Computed values

Compound  Symmetry  System  Theory  Surface energy σ [J/m^2]
Sc5MgIn2  Amm2  (102) surface  r2SCAN  1.3